Computed values

crystal & symmetry & system & functional & remark & result \\
\hline
AgTl₂CrCl₆ & C2/m & - & r²SCAN & - & theoretical widest DOS gap near the Fermi level E_F 1.732 eV; theoretical energy separation between the highest filled and lowest empty states 1.732 eV \\
La₂PbI₂ & P3̄m1 & - & SevenNet-l3i5+D3(BJ) (machine-learned potential) & - & K_0 24 GPa \\
Ga2Al2N3As & P1 & neutral Al-on-As antisite (next to 1 Al and 3 Ga), 32-atom cell & r2SCAN+SOC & - & density of electronic states g(E) within roughly 0.4 eV on either side of the Fermi level 0.104 states/eV per atom \\
Sc4ZrAg & P4/mmm & - & LDA & doubtful: it includes the strain energy of another functional's geometry & formation energy -0.06 eV per atom \\
CsBiN & C2/m & C_N, 1 in 8 & r²SCAN & - & unit cell dimension a 9.458 Å; unit-cell parameter b 5.435 Å; unit-cell edge length c 9.645 Å; avg. dopant–NN distance 1.170 Å; lattice volume change on a per-atom basis 4.411 % \\
La₂Ni₄GeSb₃ & P4̄m2 & - & LDA & - & density of electronic states g(E) within roughly 0.4 eV on either side of the Fermi level 0.544 states/eV per atom \\
ordered Zr₀.₇₅Ti₀.₂₅SSe & Cm & - & r2SCAN+D3(BJ) & - & formation energy -1.64 eV per atom \\
Y₂RhSi₂ & C2/m & V_Rh (q = 0), 30-atom cell & GGA-PBEsol & - & density of electronic states g(E) within roughly 0.4 eV on either side of the Fermi level 0.659 states/eV per atom \\
Bi2Te3-type In2Te3 & R-3m & Ge substituting for In, 1 in 14 & r2SCAN+D3(BJ) & - & density of electronic states g(E) within roughly 0.4 eV on either side of the Fermi level 0.306 states/eV per atom \\
MoAlN₂ & P3m1 & (112̄0)-oriented surface, 9.0 Å film & GGA-PBEsol & - & surface formation energy 1.33 J/m² \\
Fe₃Ni₂Pd₃ & Cmmm & - & PET-OMat-S (machine-learned potential) & - & K_0 138 GPa \\
Nb₇Ru & I4/mmm & - & GAM & - & density of electronic states g(E) within roughly 0.2 eV on either side of the Fermi level 0.899 states/eV per atom \\
AgGaSe2O8 & C2/m & neutral Ag-on-Ga antisite, 48-atom cell & RS-DDH & - & theoretical widest DOS gap near the Fermi level E_F 1.877 eV; total spin magnetic moment of the cell 2 μB; largest on-site spin moment 0.766 μB \\
W₃Al₈ & - & (100) surface slab, about 13 Å thick ({320} on the underlying tetragonal axes), with Cu for the outermost Al & HSE & - & theoretical VBM–CBM gap 0.00 eV \\
Ti5Ru6Sb & Immm & - & SevenNet-l3i5 (machine-learned potential) & - & lowest ω_opt(Γ) (< 0 if imaginary) 86.88 cm⁻¹ \\
ordered Hf₀.₅Zr₀.₅In₀.₅Al₀.₅ & P4mm & - & r²SCAN & - & unit cell dimension a 3.054 Å; unit-cell edge length c 8.690 Å \\
ordered W₀.₅Mo₀.₅Si₂C₃ & P3m1 & Al_Si (site 1 of 4), 1 in 16 & BEEF-vdW & - & density of electronic states g(E) within roughly 0.4 eV on either side of the Fermi level 0.304 states/eV per atom \\
NbWO₄ & I4₁md & W_Nb (q = 0), 36-atom cell, from the pure elements & GGA-PBEsol & - & formation enthalpy 1.89 eV \\
MgSnFeF₆ & C2 & - & r²SCAN & - & largest on-site spin moment 3.516 μB \\
Ag₉Ga₂Sn & P4/mmm & V_Ag (q = 0) (site 4 of 4), 24-atom cell & r²SCAN & - & average displacement of first-nearest-neighbor atoms away from the defect site -0.049 Å; maximum atomic displacement in the host lattice 0.121 Å \\
ZrSnS₄ & P1 & Bi_Sn (site 1 of 2), 1 in 4 & rVV10 & - & energy of substitution 0.76 eV \\
Cd₂HgSSe₂ & Cmc2₁ & (110)-oriented surface, 12.8 Å film & HSE & - & ⟨d_NN⟩ 2.549 Å; slab thickness between the outermost nuclei 11.10 Å; shortest interatomic distance 2.438 Å \\
TiMoSn & I4/mmm & (110)-oriented surface, 8.9 Å film & LDA & doubtful: it includes the strain energy of another functional's geometry & surface formation energy 1.84 J/m² \\
ordered PtGe₀.₅Sn₀.₅ & Pmmn & V_Pt (q = 0), 32-atom cell & HSE & - & density of electronic states g(E) within roughly 0.4 eV on either side of the Fermi level 0.317 states/eV per atom \\